Calculated properties

ZrPdIn (P-62m) was studied in r²SCAN, where its mean Bader basin volume V_Bader of Zr equals 15.3 Å³, its mean Bader basin volume V_Bader of Pd equals 22.5 Å³ and its mean Bader basin volume V_Bader of In equals 20.5 Å³.
Within r²SCAN, ThTcAsN (P4/nmm) is found to have a mean Bader basin volume V_Bader of Th of 19.8 Å³, a mean Bader basin volume V_Bader of Tc of 18.0 Å³, a mean Bader basin volume V_Bader of As of 22.2 Å³ and a mean Bader basin volume V_Bader of N of 13.4 Å³.
Within r2SCAN+rVV10, Cs3LaNp2Te6 (C2/m) is found to have a mean Bader basin volume V_Bader of Cs of 40.9 Å³, a mean Bader basin volume V_Bader of La of 24.0 Å³, a mean Bader basin volume V_Bader of Np of 24.4 Å³ and a mean Bader basin volume V_Bader of Te of 50.7 Å³.
La7VO7Se5 (Cmcm) was studied in r²SCAN, where its mean Bader basin volume V_Bader of La equals 20.1 Å³, its mean Bader basin volume V_Bader of V equals 10.2 Å³, its mean Bader basin volume V_Bader of O equals 13.9 Å³ and its mean Bader basin volume V_Bader of Se equals 33.9 Å³.
Tb2Co2I (P63/mmc) was studied in r²SCAN, where its mean Bader basin volume V_Bader of Tb equals 19.2 Å³, its mean Bader basin volume V_Bader of Co equals 19.3 Å³ and its mean Bader basin volume V_Bader of I equals 39.9 Å³.
Ta5Tc3 (P4/mmm) was studied in r²SCAN, where its mean Bader basin volume V_Bader of Ta equals 15.3 Å³ and its mean Bader basin volume V_Bader of Tc equals 18.4 Å³.
Sc4Ni2Pt (R-3m) was studied in r²SCAN, where its mean Bader basin volume V_Bader of Sc equals 12.1 Å³, its mean Bader basin volume V_Bader of Ni equals 25.5 Å³ and its mean Bader basin volume V_Bader of Pt equals 26.4 Å³.
Within r2SCAN+U, SrLaMo2O8 (I-4) is found to have a mean Bader basin volume V_Bader of Sr of 16.2 Å³, a mean Bader basin volume V_Bader of La of 17.8 Å³, a mean Bader basin volume V_Bader of Mo of 10.6 Å³ and a mean Bader basin volume V_Bader of O of 14.7 Å³.
Within r²SCAN, LaSc2Zr (R3m) is found to have a mean Bader basin volume V_Bader of La of 33.9 Å³, a mean Bader basin volume V_Bader of Sc of 18.9 Å³ and a mean Bader basin volume V_Bader of Zr of 35.0 Å³.
Within r²SCAN, MgWO4 (C2/c) is found to have a mean Bader basin volume V_Bader of Mg of 5.3 Å³, a mean Bader basin volume V_Bader of W of 8.9 Å³ and a mean Bader basin volume V_Bader of O of 13.5 Å³.
Within r2SCAN+rVV10, ReBrCl6 (C2/c) is found to have a mean Bader basin volume V_Bader of Re of 12.4 Å³, a mean Bader basin volume V_Bader of Br of 30.2 Å³ and a mean Bader basin volume V_Bader of Cl of 28.2 Å³.
Within r²SCAN, Ti2AgC (P63/mmc) is found to have a mean Bader basin volume V_Bader of Ti of 10.2 Å³, a mean Bader basin volume V_Bader of Ag of 23.0 Å³ and a mean Bader basin volume V_Bader of C of 13.1 Å³.
KMg3(CO3)4 (R32) was studied in r²SCAN, where its mean Bader basin volume V_Bader of K equals 16.4 Å³, its mean Bader basin volume V_Bader of Mg equals 4.8 Å³, its mean Bader basin volume V_Bader of C equals 2.9 Å³ and its mean Bader basin volume V_Bader of O equals 14.3 Å³.
La2ZnNiO6 (C2/m) was studied in r2SCAN+U, where its mean Bader basin volume V_Bader of La equals 17.1 Å³, its mean Bader basin volume V_Bader of Zn equals 7.6 Å³, its mean Bader basin volume V_Bader of Ni equals 6.5 Å³ and its mean Bader basin volume V_Bader of O equals 11.1 Å³.
Within r2SCAN+rVV10, C9H13Cl3N2O (P-1) is found to have a mean Bader basin volume V_Bader of C of 8.8 Å³, a mean Bader basin volume V_Bader of H of 6.2 Å³, a mean Bader basin volume V_Bader of O of 16.4 Å³, a mean Bader basin volume V_Bader of N of 13.3 Å³ and a mean Bader basin volume V_Bader of Cl of 30.1 Å³.
Within r²SCAN, Zr3Ni8In (R3m) is found to have a mean Bader basin volume V_Bader of Zr of 13.5 Å³, a mean Bader basin volume V_Bader of Ni of 13.3 Å³ and a mean Bader basin volume V_Bader of In of 17.0 Å³.
HfPdAl (P-62c) was studied in r²SCAN, where its mean Bader basin volume V_Bader of Hf equals 14.4 Å³, its mean Bader basin volume V_Bader of Pd equals 26.5 Å³ and its mean Bader basin volume V_Bader of Al equals 10.9 Å³.
K2TbYSe4 (P2/m) was studied in r2SCAN+rVV10, where its mean Bader basin volume V_Bader of K equals 21.2 Å³, its mean Bader basin volume V_Bader of Tb equals 17.0 Å³, its mean Bader basin volume V_Bader of Y equals 15.3 Å³ and its mean Bader basin volume V_Bader of Se equals 38.5 Å³.
Within r²SCAN, Ca5Ag2Sb (I4/mcm) is found to have a mean Bader basin volume V_Bader of Ca of 17.8 Å³, a mean Bader basin volume V_Bader of Ag of 44.4 Å³ and a mean Bader basin volume V_Bader of Sb of 60.1 Å³.
Within r²SCAN, VCoCuAl (F-43m) is found to have a mean Bader basin volume V_Bader of V of 10.1 Å³, a mean Bader basin volume V_Bader of Co of 17.0 Å³, a mean Bader basin volume V_Bader of Cu of 14.9 Å³ and a mean Bader basin volume V_Bader of Al of 6.5 Å³.
Within r²SCAN, Ca2GaAlO5 (Ima2) is found to have a mean Bader basin volume V_Bader of Ca of 11.1 Å³, a mean Bader basin volume V_Bader of Ga of 9.2 Å³, a mean Bader basin volume V_Bader of Al of 3.2 Å³ and a mean Bader basin volume V_Bader of O of 13.8 Å³.
PtH2Br4 (P-1) was studied in r2SCAN+rVV10, where its mean Bader basin volume V_Bader of Pt equals 22.9 Å³, its mean Bader basin volume V_Bader of H equals 3.9 Å³ and its mean Bader basin volume V_Bader of Br equals 32.8 Å³.
BaSr3N2H2 (Cm) was studied in r²SCAN, where its mean Bader basin volume V_Bader of Ba equals 28.3 Å³, its mean Bader basin volume V_Bader of Sr equals 20.3 Å³, its mean Bader basin volume V_Bader of N equals 21.3 Å³ and its mean Bader basin volume V_Bader of H equals 17.1 Å³.
CsZnGaBr4 (P21/m) was studied in r2SCAN+rVV10, where its mean Bader basin volume V_Bader of Cs equals 38.4 Å³, its mean Bader basin volume V_Bader of Zn equals 13.1 Å³, its mean Bader basin volume V_Bader of Ga equals 25.4 Å³ and its mean Bader basin volume V_Bader of Br equals 37.6 Å³.